Simulation summary

## PbInTe2 (R-3m)
r2SCAN+rVV10 results
volume: 31.8 Å³ per atom

## GeTa2 (I4/mcm)
DFT (r2SCAN) results
volume: 16.7 Å³ per atom